Calculated properties

MgZn₂As₂ [P3̄m1, trigonal] | r2SCAN+rVV10 | ρ: 5.41 g/cm^3 | energy above the convex hull of competing phases: -28 meV per atom | cohesive energy (E_coh): 2.69 eV/atom
Sc₂Rh₃Au₃ [P4mm, tetragonal] | r2SCAN+rVV10 | ρ: 12.85 g/cm^3 | energy above the convex hull of competing phases: 9 meV per atom | cohesive energy (E_coh): 5.36 eV/atom | electronic density of states at the Fermi level N(E_F): 0.73 per eV per atom
Sc₂TiNi₃ [Immm, orthorhombic] | r2SCAN | ρ: 5.71 g/cm^3 | energy above the convex hull of competing phases: -12 meV per atom | cohesive energy (E_coh): 4.91 eV/atom | electronic density of states at the Fermi level N(E_F): 0.54 per eV per atom
Li3CrV2O6 [C2/m] | r2SCAN+U | ρ: 4.22 g/cm^3 | energy above the convex hull of competing phases: 2 meV per atom
Li₂MgIn [Fm3̄m, cubic] | r2SCAN | ρ: 3.42 g/cm^3 | energy above the convex hull of competing phases: 23 meV per atom | cohesive energy (E_coh): 2.09 eV/atom | electronic density of states at the Fermi level N(E_F): 0.29 per eV per atom
PtZnGa [P63/mmc] | r2SCAN | ρ: 12.30 g/cm^3 | energy above the convex hull of competing phases: 150 meV per atom | cohesive energy (E_coh): 3.75 eV/atom | electronic density of states at the Fermi level N(E_F): 0.25 per eV per atom
SnSe3 [P21/m] | r2SCAN+rVV10 | ρ: 5.35 g/cm^3 | energy above the convex hull of competing phases: 158 meV per atom | cohesive energy (E_coh): 3.07 eV/atom
Mo3Ir [Pm-3n] | r2SCAN | ρ: 13.00 g/cm^3 | energy above the convex hull of competing phases: 72 meV per atom | cohesive energy (E_coh): 6.08 eV/atom | electronic density of states at the Fermi level N(E_F): 1.09 per eV per atom
TiTaSi [Fmmm] | r2SCAN | ρ: 9.04 g/cm^3 | energy above the convex hull of competing phases: -11 meV per atom | cohesive energy (E_coh): 6.46 eV/atom | electronic density of states at the Fermi level N(E_F): 0.59 per eV per atom
Nb₂W [Fmmm, orthorhombic], NSP calculation | r2SCAN | ρ: 11.91 g/cm^3 | cohesive energy (E_coh): 6.96 eV/atom | electronic density of states at the Fermi level N(E_F): 0.951 per eV per atom
Sc₃Mn₄Al₄ [Immm, orthorhombic] | r2SCAN | ρ: 3.85 g/cm^3 | energy above the convex hull of competing phases: 158 meV per atom | cohesive energy (E_coh): 3.82 eV/atom | electronic density of states at the Fermi level N(E_F): 0.68 per eV per atom
Zr₄Rh₂N [Fd3̄m, cubic], NSP calculation | r2SCAN | ρ: 8.16 g/cm^3 | cohesive energy (E_coh): 6.60 eV/atom | electronic density of states at the Fermi level N(E_F): 0.883 per eV per atom
Ba₃V₄O₁₃ [C2/c, monoclinic] | r2SCAN+U | ρ: 4.05 g/cm^3 | energy above the convex hull of competing phases: 2 meV per atom
ScAgGa [P6̄m2, hexagonal] | r2SCAN | ρ: 6.71 g/cm^3 | energy above the convex hull of competing phases: 7 meV per atom | cohesive energy (E_coh): 3.71 eV/atom | electronic density of states at the Fermi level N(E_F): 0.58 per eV per atom
WSiO₅ [C2/c, monoclinic] | r2SCAN | ρ: 5.51 g/cm^3 | energy above the convex hull of competing phases: 62 meV per atom | cohesive energy (E_coh): 6.39 eV/atom
Cu32F [P-43m], no spin | r2SCAN | ρ: 8.91 g/cm^3 | cohesive energy (E_coh): 3.80 eV/atom | electronic density of states at the Fermi level N(E_F): 0.286 per eV per atom
Sr₃Au₄Al₄ [I4̄3m, cubic] | PBEsol | ρ: 7.59 g/cm^3 | energy above the convex hull of competing phases: 7 meV per atom | electronic density of states at the Fermi level N(E_F): 0.81 per eV per atom
Pb₁₅IrTe₂₄ [P1, triclinic] | r2SCAN+rVV10 | ρ: 7.92 g/cm^3 | energy above the convex hull of competing phases: 114 meV per atom | cohesive energy (E_coh): 3.14 eV/atom | electronic density of states at the Fermi level N(E_F): 0.27 per eV per atom
Cu₂RhO₅ [C2/c, monoclinic] | r2SCAN | ρ: 6.39 g/cm^3 | energy above the convex hull of competing phases: 87 meV per atom | cohesive energy (E_coh): 4.09 eV/atom
Heusler Au₂ZrIn [Fm3̄m, cubic] | r2SCAN+rVV10 | ρ: 13.02 g/cm^3 | energy above the convex hull of competing phases: 15 meV per atom | cohesive energy (E_coh): 4.59 eV/atom | electronic density of states at the Fermi level N(E_F): 0.30 per eV per atom
Lu₃Cu₃Ga₈ [Immm, orthorhombic] | r2SCAN | ρ: 9.07 g/cm^3 | energy above the convex hull of competing phases: 1 meV per atom | cohesive energy (E_coh): 3.86 eV/atom | electronic density of states at the Fermi level N(E_F): 0.29 per eV per atom
Zr₂Ni₃Si [P6₃/mmc, hexagonal] | r2SCAN | ρ: 7.66 g/cm^3 | energy above the convex hull of competing phases: 52 meV per atom | cohesive energy (E_coh): 5.63 eV/atom | electronic density of states at the Fermi level N(E_F): 0.77 per eV per atom
Th₂Ag₂Zn₁₅ [R3̄m, rhombohedral] | r2SCAN | ρ: 8.91 g/cm^3 | energy above the convex hull of competing phases: -4 meV per atom | cohesive energy (E_coh): 2.34 eV/atom | electronic density of states at the Fermi level N(E_F): 0.27 per eV per atom
TiAu2 [I4/mmm] | r2SCAN | ρ: 14.49 g/cm^3 | energy above the convex hull of competing phases: 5 meV per atom | cohesive energy (E_coh): 4.33 eV/atom | electronic density of states at the Fermi level N(E_F): 0.41 per eV per atom
CaPt [Cmcm, orthorhombic] | r2SCAN | ρ: 8.58 g/cm^3 | energy above the convex hull of competing phases: 33 meV per atom | cohesive energy (E_coh): 4.82 eV/atom | electronic density of states at the Fermi level N(E_F): 0.13 per eV per atom
Ag₄Ga₃Al(SO₄)₈ [C2/m, monoclinic] | r2SCANh | ρ: 4.06 g/cm^3 | energy above the convex hull of competing phases: 1 meV per atom
PbBiO(AsO₄) [C2/m, monoclinic] | r2SCAN | ρ: 7.87 g/cm^3 | energy above the convex hull of competing phases: 14 meV per atom | cohesive energy (E_coh): 4.19 eV/atom
Sn₃WO₆ [C2/c, monoclinic] | r2SCAN | ρ: 5.59 g/cm^3 | energy above the convex hull of competing phases: 138 meV per atom | cohesive energy (E_coh): 5.12 eV/atom
Ag8Mg3PtGa4F28 [P1] | r2SCAN | ρ: 5.57 g/cm^3 | energy above the convex hull of competing phases: 42 meV per atom | cohesive energy (E_coh): 3.93 eV/atom
Sc₄S [R3̄m, rhombohedral] | r2SCAN+rVV10 | ρ: 3.11 g/cm^3 | energy above the convex hull of competing phases: 65 meV per atom | cohesive energy (E_coh): 4.79 eV/atom | electronic density of states at the Fermi level N(E_F): 0.70 per eV per atom
CsCl-type RhIn | r2SCAN | ρ: 10.99 g/cm^3 | energy above the convex hull of competing phases: -46 meV per atom | cohesive energy (E_coh): 4.44 eV/atom | electronic density of states at the Fermi level N(E_F): 0.64 per eV per atom
RhAu [P4/mmm, tetragonal], NSP calculation | r2SCAN+rVV10 | ρ: 16.24 g/cm^3 | cohesive energy (E_coh): 4.57 eV/atom | electronic density of states at the Fermi level N(E_F): 1.817 per eV per atom